Relaxed structures from a DFT study of Mn substituting for Co at the Σ9 (221)[1-10] symmetric tilt grain boundary in fluorite CoSi2

They can include metastable forms and reference structures, such as a clean host or a free molecule. Learned potentials proposed many of the starting structures, and made any amorphous part.

A bicrystal and its third vector (Co83MnSi168, net moment 1.9 μB), relaxed in r2SCAN:
252
Lattice="11.276 0 0.0003 0 11.276 0.002 0.0007 0.0045 25.0049" pbc="T T T"
Si 0.948 6.168 0.24
Si 4.706 6.169 0.239
Si 8.465 6.169 0.239
Co 2.827 4.994 0.593
Co 6.585 4.994 0.592
Co 10.344 4.994 0.593
Si 0.947 3.659 0.812
Si 4.707 3.658 0.811
Si 8.464 3.658 0.811
Si 2.826 9.247 1.075
Si 6.585 9.248 1.077
Si 10.344 9.247 1.075
Co 0.947 8.1 1.355
Co 4.706 8.101 1.356
Co 8.465 8.101 1.356
Si 2.826 6.863 1.879
Si 6.585 6.864 1.876
Si 10.344 6.863 1.879
Si 0.947 1.271 1.998
Si 4.707 1.267 1.997
Si 8.464 1.267 1.997
Co 2.825 0.005 2.106
Co 6.585 0.003 2.113
Co 10.345 0.005 2.106
Si 2.826 4.388 2.745
Si 6.585 4.387 2.743
Si 10.344 4.388 2.745
Si 0.947 9.985 2.72
Si 4.704 9.986 2.723
Si 8.466 9.986 2.723
Co 0.947 3.143 3.113
Co 4.705 3.141 3.107
Co 8.465 3.141 3.107
Si 2.827 1.876 3.577
Si 6.585 1.875 3.579
Si 10.344 1.876 3.577
Si 0.947 7.501 3.613
Si 4.705 7.5 3.616
Si 8.466 7.5 3.616
Co 2.826 6.267 4.076
Co 6.585 6.269 4.073
Co 10.345 6.267 4.076
Si 2.826 10.663 4.414
Si 6.585 10.659 4.418
Si 10.345 10.663 4.415
Si 0.947 5.005 4.515
Si 4.706 5.005 4.503
Si 8.465 5.005 4.503
Co 0.947 9.411 4.885
Co 4.703 9.411 4.889
Co 8.468 9.411 4.889
Si 0.947 2.527 5.36
Si 4.706 2.524 5.353
Si 8.465 2.524 5.353
Si 2.824 8.149 5.394
Si 10.347 8.149 5.394
Si 6.585 8.154 5.389
Co 2.827 1.26 5.765
Co 6.585 1.258 5.768
Co 10.344 1.26 5.765
Si 0.947 0.002 6.225
Si 4.705 0.003 6.228
Si 8.466 0.003 6.229
Si 2.826 5.634 6.271
Si 6.585 5.637 6.267
Si 10.345 5.634 6.27
Co 0.947 4.377 6.745
Co 4.707 4.378 6.722
Co 8.464 4.378 6.722
Si 2.829 3.11 7.139
Si 6.585 3.113 7.136
Si 10.341 3.11 7.139
Si 0.947 8.766 7.102
Si 4.704 8.763 7.105
Si 8.467 8.763 7.105
Co 2.821 7.502 7.613
Co 6.585 7.508 7.604
Co 10.35 7.502 7.613
Si 2.828 0.627 7.984
Si 6.585 0.633 7.99
Si 10.342 0.627 7.984
Si 0.947 6.243 8.107
Si 4.707 6.255 8.073
Si 8.463 6.255 8.073
Co 0.947 10.648 8.419
Co 4.707 10.645 8.424
Co 8.463 10.645 8.424
Si 0.947 3.76 8.934
Si 4.719 3.76 8.904
Si 8.452 3.76 8.904
Si 2.826 9.417 8.882
Si 6.585 9.414 8.886
Si 10.344 9.417 8.882
Co 2.838 2.48 9.381
Co 6.585 2.499 9.39
Co 10.333 2.48 9.381
Si 0.947 1.252 9.749
Si 4.716 1.244 9.756
Si 8.455 1.244 9.756
Si 2.824 6.936 9.78
Si 6.585 6.946 9.771
Si 10.346 6.936 9.78
Co 4.721 5.648 10.371
Co 8.449 5.648 10.371
Si 2.894 4.34 10.497
Si 10.277 4.34 10.497
Si 6.585 4.374 10.499
Mn 0.947 5.592 10.599
Si 0.947 10.076 10.618
Si 4.714 10.059 10.624
Si 8.456 10.059 10.624
Co 2.834 8.836 11.143
Co 10.336 8.836 11.143
Co 6.585 8.819 11.155
Si 4.705 7.669 11.427
Si 8.466 7.669 11.427
Si 0.947 7.748 11.48
Si 2.83 1.987 11.699
Si 6.585 1.988 11.693
Si 10.341 1.987 11.699
Co 0.947 0.663 11.908
Co 4.706 0.651 11.912
Co 8.465 0.651 11.912
Si 2.823 10.76 12.268
Si 6.585 10.755 12.268
Si 10.348 10.76 12.268
Si 2.796 5.103 12.724
Si 6.586 5.108 12.739
Si 10.375 5.103 12.724
Co 0.948 6.31 13.108
Co 4.697 6.273 13.09
Co 8.474 6.273 13.09
Si 2.839 7.624 13.327
Si 6.586 7.606 13.316
Si 10.332 7.624 13.327
Si 0.948 2.044 13.584
Si 4.702 2.034 13.584
Si 8.469 2.034 13.584
Co 2.827 3.187 13.879
Co 6.586 3.18 13.86
Co 10.345 3.186 13.879
Si 0.948 4.428 14.393
Si 4.708 4.417 14.385
Si 8.464 4.417 14.385
Si 2.831 10.016 14.503
Si 6.586 10.011 14.5
Si 10.341 10.016 14.503
Co 0.948 11.277 14.605
Co 4.709 11.277 14.617
Co 8.463 11.277 14.617
Si 2.827 1.294 15.23
Si 6.586 1.297 15.229
Si 10.345 1.294 15.23
Si 4.708 6.892 15.243
Si 8.464 6.892 15.243
Si 0.948 6.895 15.272
Co 2.832 8.144 15.62
Co 6.586 8.138 15.61
Co 10.34 8.144 15.62
Si 2.826 3.782 16.131
Si 6.586 3.781 16.119
Si 10.345 3.782 16.131
Si 0.948 9.408 16.082
Si 4.71 9.407 16.086
Si 8.462 9.407 16.086
Co 0.948 5.013 16.594
Co 4.705 5.015 16.581
Co 8.467 5.015 16.581
Si 0.948 0.619 16.92
Si 4.708 0.619 16.923
Si 8.464 0.619 16.923
Si 2.829 6.278 17.014
Si 6.586 6.277 17.009
Si 10.342 6.278 17.014
Co 2.827 1.866 17.397
Co 6.586 1.871 17.395
Co 10.344 1.866 17.397
Si 0.948 3.127 17.904
Si 4.706 3.13 17.899
Si 8.466 3.13 17.899
Si 2.828 8.759 17.867
Si 6.586 8.756 17.861
Si 10.344 8.759 17.867
Co 0.948 10.022 18.272
Co 4.708 10.022 18.275
Co 8.464 10.022 18.275
Si 6.586 0.003 18.733
Si 2.828 11.277 18.737
Si 10.344 11.277 18.737
Si 4.707 5.65 18.775
Si 8.465 5.65 18.775
Si 0.948 5.65 18.783
Co 2.827 6.905 19.237
Co 6.586 6.904 19.234
Co 10.345 6.905 19.237
Si 2.828 2.519 19.611
Si 6.586 2.519 19.61
Si 10.344 2.519 19.611
Si 0.948 8.17 19.648
Si 4.707 8.17 19.647
Si 8.465 8.17 19.647
Co 0.948 3.78 20.119
Co 4.708 3.782 20.114
Co 8.464 3.782 20.114
Si 0.948 10.649 20.496
Si 4.707 10.65 20.497
Si 8.465 10.65 20.498
Si 2.827 5.03 20.588
Si 6.586 5.032 20.588
Si 10.345 5.03 20.588
Co 2.827 0.636 20.93
Co 6.586 0.637 20.929
Co 10.345 0.636 20.93
Si 0.948 1.868 21.389
Si 4.706 1.87 21.386
Si 8.466 1.87 21.386
Si 2.828 7.521 21.425
Si 6.586 7.521 21.423
Si 10.344 7.521 21.425
Co 0.948 8.785 21.894
Co 4.707 8.786 21.895
Co 8.465 8.786 21.895
Si 0.948 4.356 22.283
Si 4.707 4.356 22.281
Si 8.465 4.356 22.281
Si 2.827 10.032 22.261
Si 6.586 10.033 22.261
Si 10.345 10.032 22.261
Co 2.828 5.65 22.894
Co 6.586 5.651 22.896
Co 10.344 5.65 22.894
Si 0.948 6.912 23.007
Si 4.707 6.914 23.007
Si 8.465 6.914 23.007
Si 2.827 1.234 23.126
Si 6.586 1.234 23.125
Si 10.345 1.234 23.126
Co 0.948 2.47 23.647
Co 4.707 2.471 23.645
Co 8.465 2.471 23.645
Si 2.827 3.618 23.928
Si 6.586 3.618 23.928
Si 10.345 3.618 23.928
Si 0.948 9.306 24.189
Si 4.707 9.308 24.19
Si 8.465 9.308 24.19
Co 2.827 10.641 24.411
Co 6.586 10.643 24.412
Co 10.345 10.641 24.411
Si 0.948 0.539 24.767
Si 4.705 0.54 24.765
Si 8.467 0.54 24.765

A bicrystal and its third vector (Co27MnSi56, net moment 1.9 μB), relaxed in r2SCAN:
84
Lattice="3.7587 0 -0.0025 0 11.276 0.0146 -0.0167 0.0323 25.0337" pbc="T T T"
Si 0.921 6.163 0.242
Co 2.803 4.991 0.596
Si 0.929 3.655 0.812
Si 2.807 9.244 1.076
Co 0.928 8.096 1.356
Si 2.807 6.86 1.881
Si 0.921 1.267 1.996
Co 2.801 0.002 2.109
Si 2.803 4.387 2.747
Si 0.924 9.981 2.72
Co 0.924 3.141 3.11
Si 2.802 1.872 3.575
Si 0.925 7.497 3.615
Co 2.804 6.264 4.081
Si 2.803 10.658 4.413
Si 0.925 5.001 4.514
Co 0.924 9.406 4.888
Si 0.924 2.526 5.356
Si 2.803 8.146 5.396
Co 2.803 1.257 5.761
Si 0.924 11.274 6.24
Si 2.804 5.636 6.279
Co 0.924 4.376 6.739
Si 2.804 3.103 7.141
Si 0.924 8.765 7.105
Co 2.804 7.509 7.618
Si 2.804 0.618 7.972
Si 0.924 6.247 8.106
Co 0.924 10.644 8.42
Si 0.924 3.75 8.921
Si 2.804 9.429 8.89
Co 2.804 2.448 9.376
Si 0.924 1.234 9.759
Si 2.804 6.992 9.792
Si 2.804 4.271 10.522
Mn 0.924 5.628 10.566
Si 0.925 10.104 10.632
Co 2.804 8.885 11.163
Si 0.924 7.77 11.488
Si 2.804 2.002 11.729
Co 0.925 0.685 11.934
Si 2.804 10.792 12.296
Si 2.806 5.161 12.713
Co 0.926 6.342 13.121
Si 2.806 7.674 13.361
Si 0.926 2.088 13.6
Co 2.806 3.242 13.887
Si 0.926 4.475 14.407
Si 2.806 10.075 14.538
Co 0.927 0.061 14.635
Si 2.806 1.356 15.252
Si 0.927 6.945 15.28
Co 2.806 8.2 15.651
Si 2.806 3.834 16.143
Si 0.927 9.465 16.114
Co 0.926 5.066 16.611
Si 0.926 0.676 16.95
Si 2.806 6.331 17.036
Co 2.806 1.926 17.422
Si 0.926 3.185 17.93
Si 2.806 8.812 17.897
Co 0.926 10.079 18.304
Si 2.806 0.061 18.751
Si 0.926 5.7 18.804
Co 2.806 6.955 19.262
Si 2.806 2.57 19.638
Si 0.927 8.225 19.676
Co 0.927 3.833 20.146
Si 0.926 10.702 20.526
Si 2.806 5.084 20.617
Co 2.805 0.689 20.96
Si 0.926 1.922 21.418
Si 2.807 7.572 21.453
Co 0.927 8.838 21.922
Si 0.926 4.407 22.312
Si 2.806 10.087 22.291
Co 2.808 5.704 22.923
Si 0.929 6.966 23.038
Si 2.802 1.288 23.157
Co 0.922 2.523 23.676
Si 2.801 3.671 23.957
Si 0.922 9.36 24.217
Co 2.806 10.694 24.44
Si 0.929 0.591 24.794
